{"compound": "Ge4SnSiN8", "space_group": "P1", "method": "SevenNet-0 (machine-learned potential)", "shear modulus (Hill average) [GPa]": 78.98, "Young's modulus (Hill average) [GPa]": 205.4, "highest zone-centre vibration of the computed cell [cm⁻¹]": 855.8, "energy of mixing from Ge2SiN4 and Ge2SnN4 in the Cc structure [meV/atom]": 8.269}
{"compound": "Mg3AlCd3", "space_group": "Cm", "method": "PET-OMat-S (machine-learned potential)", "shear modulus (Hill average) [GPa]": 13.21, "Young's modulus (Hill average) [GPa]": 35.81, "highest zone-centre vibration of the computed cell [cm⁻¹]": 240.6}
{"compound": "In6P3Sb2As", "space_group": "Cm", "method": "DFT (PBEsol)", "remark": "doubtful", "shear modulus (Hill average) [GPa]": 23.00, "Young's modulus (Hill average) [GPa]": 60.47, "Poisson's ratio (Hill average)": 0.314, "Vickers hardness (empirical estimate) [GPa]": 3.473, "longitudinal speed of sound in a polycrystal [km/s]": 4.009, "transverse speed of sound in a polycrystal [km/s]": 2.086}
{"compound": "ordered InSe0.5S0.5", "space_group": "P-6m2", "method": "MACE-MPA-0+D3(BJ) (machine-learned potential)", "shear modulus (Hill average) [GPa]": 16.06, "Young's modulus (Hill average) [GPa]": 40.35, "elastic constant C11 [GPa]": 74.68, "elastic constant C12 [GPa]": 29.50, "elastic constant C13 [GPa]": 7.90, "elastic constant C33 [GPa]": 34.90}
{"compound": "ordered CdS0.4Se0.4Te0.2", "space_group": "I-4m2", "method": "DFT (PBEsol)", "shear modulus (Hill average) [GPa]": 15.61, "Young's modulus (Hill average) [GPa]": 42.61, "elastic constant C11 [GPa]": 80.39, "elastic constant C12 [GPa]": 32.63, "elastic constant C13 [GPa]": 46.41}
{"compound": "PbCdSSe", "space_group": "R3m", "method": "PET-MAD-S 1.6 (machine-learned potential)", "shear modulus (Hill average) [GPa]": 11.42, "Young's modulus (Hill average) [GPa]": 31.14, "elastic constant C11 [GPa]": 55.85, "elastic constant C12 [GPa]": 31.89, "elastic constant C13 [GPa]": 21.77, "elastic constant C33 [GPa]": 81.50}
{"compound": "ordered AlAs0.75P0.25", "space_group": "P-43m", "method": "GFN1-xTB (tight binding)", "shear modulus (Hill average) [GPa]": 30.47, "Young's modulus (Hill average) [GPa]": 79.70, "highest zone-centre vibration of the computed cell [cm⁻¹]": 386.6, "energy of mixing from AlP and AlAs in the F-43m structure [meV/atom]": -20.07, "Poisson's ratio (Hill average)": 0.308, "Vickers hardness (empirical estimate) [GPa]": 4.601}
{"compound": "ordered Sn0.75Si0.25O2", "space_group": "C2/m", "method": "SevenNet-l3i5+D3(BJ) (machine-learned potential)", "shear modulus (Hill average) [GPa]": 102.9, "Young's modulus (Hill average) [GPa]": 262.8}
{"compound": "ordered Mg0.5Zn0.5SiO3", "space_group": "Cm", "method": "MACE-MPA-0 (machine-learned potential)", "shear modulus (Hill average) [GPa]": 50.49, "Young's modulus (Hill average) [GPa]": 124.3, "highest zone-centre vibration of the computed cell [cm⁻¹]": 975.4}
{"compound": "BaZn2Ga2", "space_group": "P4/nmm", "method": "PET-OMat-S (machine-learned potential)", "shear modulus (Hill average) [GPa]": 25.04, "Young's modulus (Hill average) [GPa]": 62.88, "elastic constant C11 [GPa]": 78.83, "elastic constant C12 [GPa]": 16.96, "elastic constant C13 [GPa]": 31.36, "elastic constant C33 [GPa]": 69.29}
{"compound": "hexagonal WO3", "space_group": "P6/mmm", "method": "DFT (PBE)", "shear modulus (Hill average) [GPa]": 113.5, "Young's modulus (Hill average) [GPa]": 280.6, "elastic constant C11 [GPa]": 373.6, "elastic constant C12 [GPa]": 86.85, "elastic constant C13 [GPa]": 31.35, "elastic constant C33 [GPa]": 561.1}
{"compound": "Co3Pd2", "space_group": "I4/mmm", "method": "MEAM (force field)", "shear modulus (Hill average) [GPa]": 138.5, "Young's modulus (Hill average) [GPa]": 352.4, "elastic constant C11 [GPa]": 421.5, "elastic constant C12 [GPa]": 185.0, "elastic constant C13 [GPa]": 151.7, "elastic constant C33 [GPa]": 504.5}